We ran r2SCAN+rVV10 on tetragonal Pt8Rh4Li6Ge3Si3 in #123 and found that its formation energy is -0.73 eV/atom.
We ran r2SCAN meta-GGA on triclinic NiCoFe2Sb8 in #2 and found that its formation energy is -0.03 eV/atom.
When GdCuMg7Hg23Te32 in Cm is calculated with r2SCAN+rVV10 (remark: the magnetic order is undecided), the net magnetic moment is 0.11 μB/atom.
We ran r2SCAN meta-GGA on tetragonal Fe4Ti2GeSi in #123 and found that its density is 7.58 g/cm³ and its cohesive energy is 4.97 eV/atom.
When sulvanite copper niobium sulfide (start: r²SCAN, carriers: holes) is calculated with G0W0@r2SCAN, with spin-orbit coupling where it matters, averaged at 300 K, over all directions, the mean hole mass by G0W0 is 1.04 mₑ.
We ran r2SCAN meta-GGA on hexagonal Hf2Y in #191 and found that its bulk modulus is 78 GPa.
We ran r2SCAN meta-GGA on Ru2PtGa3 in Cmmm and found that its volume is 13.8 Å³/atom.
We ran r2SCAN meta-GGA on monoclinic Ti6NaO12 in #12 (no spin) and found that its density is 3.66 g/cm³, its cohesive energy is 6.55 eV/atom and its states at Fermi level is 0.421 per eV per atom.